Simulation summary

transition-state theory on HSE06-D3(BJ)//r2SCAN+rVV10 gives the etch step (*Ge)(*GeH)2GeF + HF(g) + NH3(g) → (*Ge)(*GeH)GeF2 + *GeH2 + NH3(g) (HF breaking the Ge-Ge chain bond, with NH3 as the proton's relay) on Ge(110) with a single hydrogen atom chemisorbed on each first-layer germanium atom (simulation cell of 1.36 nm²) (remark: r2SCAN+rVV10 missed its lab check on barriers) a log10 of the rate constant in s⁻¹ for reaction from the adsorbed state at 25 °C of -26.4, a log10 of the rate constant in s⁻¹ for reaction from the adsorbed state at 250 °C of -9.9 and a log10 of the rate constant in s⁻¹ for reaction from the adsorbed state at 600 °C of -1.0.
PBEsol predicts that the band of the bend of CH bonded to two C and Ru (mixed with the C-C stretch of CH bonded to two C and Ru; the highest in wavenumber of 7 such; one mode per cell) at the reacting site after the step aniline → NHPh* + H* (aniline dissociates at a bond to H) on pristine Ru(0001) (in-plane cell area of 1.0 nm²) (remark: such values missed their lab check in r2SCAN+rVV10; the product may have lower forms) has an ω_harm of 1364 1/cm.
binary-encounter-Bethe (BEB) theory on Hartree-Fock orbitals with an ωB97M-V threshold gives gaseous Ge(NH2)4 (name: tetraaminogermane) (remark: not checked against measurements) a total electron-impact ionization cross section at the peak of 13.4 Å² and an electron energy at the peak of the ionisation cross section of 77 eV.
HSE06 on r2SCAN geometries gives an O atom (bonded to 4 In; 3.67 Å from the defect) at interstitial H (charge +1; as a hydroxyl; nearest metals Zn at 2.7 Å, In at 2.7 Å, In at 2.9 Å, Zn at 3.0 Å and In at 3.2 Å) in amorphous InZnO_x (In/Zn = 2/1) (remark: such values missed their lab check; a learned potential made the glass) a ¹⁷O quadrupolar coupling constant C_Q of -1.49 MHz.
r2SCAN-D4//ωB97X-D3(BJ) gives gaseous AlMe(NiPr2) (name: (diisopropylamido)(methyl)aluminium) (remark: not checked against measurements) a vertical ionization energy of 6.88 eV, an adiabatic ionisation potential (AIP) of 5.58 eV, an electron affinity (vertical) of 0.46 eV, an AEA of 0.81 eV and a vertical detachment energy of the anion of 1.11 eV.
PBEsol gives polar orthorhombic (Pca21) HfO2 with Al on 6.25% of the cation sites and compensating vacancies on 1.56% of the O sites ((001) film at +2% biaxial strain, one quasi-random Hf30Al2O63 cell, single domain, axis 1 the long one and 3 along the polarization as counted from fluorite) (remark: not checked against measurements) an e33 of -1.77 C m⁻², an e31 of -2.81 C m⁻², an e32 of -1.64 C m⁻², an e15 of -0.61 C m⁻² and an e24 of 0.70 C m⁻².
harmonic transition-state theory on optB88-vdW//rev-vdW-DF2 predicts that RhH(PF3)(ads) → Rh(PF3)(ads) + H(ads) on the Rh(111) surface (remark: the same calculation in rev-vdW-DF2 missed its lab check on barriers) has a log10(k_rev/s⁻¹) at 300 °C, per site at unit coverages of 13.1.
optB88-vdW//rev-vdW-DF2 gives Al(CH3CH(CH2)CH3)2* dissociation to Al(CH3CH(CH2)CH3)* + CH3CH(CH2)CH3* on the mixed Al/Co termination of CoAl(110) (remark: this method puts whole depositions too far uphill) a reaction energy at infinite separation of the adsorbed species of -0.13 eV.
r2SCAN+rVV10 predicts that a slab model of the orthorhombic Pca21 HfO2 (110) surface (free-standing, 12 cation layers) (bulk polarization along c, pristine surfaces) (remark: not checked against measurements) has a mid-film polar off-centering as a proportion of bulk, measured along the bulk off-centering direction of 100 %, an abs. IP polar displacement, cations vs. anions, film center of 0.287 Å and an abs. OOP polar displacement, cations vs. anions, film center of 0.000 Å.
PBEsol + transition-state theory with r2SCAN vibrations gives hexagonal Pd2Si (palladium silicide) (P-62m, No. 189) (ideal stoichiometry) (remark: the same calculation in r2SCAN missed its lab check on diffusion in compounds; the crystal distorts easily, so it may depend on the cell; a lower path may exist) an Ea of Si net-transport diffusivity (not tracer) at 300 °C, ∥ c of 0.75 eV.
PBE0-D3(BJ)//ωB97X-D3(BJ) predicts that the gas-phase dissociative ionization e⁻ + AlMe3(PH3) → AlMe3 + PH3⁺ + 2 e⁻ (remark: not checked against measurements) has a 0 K thermochemical threshold energy of 10.19 eV.
PBEsol on HSE06 geometries gives a Si dangling bond (backed by two Si and one Ge) (charge 0; spin moment 1 μB; 0.5 Å into the Si0.75Ge0.25 from the Si0.75Ge0.25/SiO2 interface at the channel's upper face; nearest its centre are Si at 0.0 Å, Si at 2.3 Å and Ge at 2.4 Å) in a stack of HfO2/SiO2 on Si0.75Ge0.25(001) strained to Si (remark: atoms' shifts narrowly missed their lab check; one small model of the interface; the alloy is an ordered stand-in) a defect-induced initial-state ΔEB(Ge 2p) for one atom at a distance of 3.6 Å from the defect center of 0.00 eV, a defect-induced Si 2p BE shift without final-state effects (mean of 3 atoms 3.8 Å from the defect center) of 0.00 eV, a defect-induced initial-state ΔEB(O 1s) for one atom at a distance of 4.0 Å from the defect center of 0.00 eV, a defect-induced initial-state ΔEB(Si 2p) for one atom at a distance of 4.1 Å from the defect center of 0.00 eV, a defect-induced Si 2p BE shift without final-state effects (mean of 3 atoms 4.2 Å from the defect center) of 0.00 eV and a defect-induced initial-state ΔEB(O 1s) for one atom at a distance of 4.2 Å from the defect center of 0.00 eV.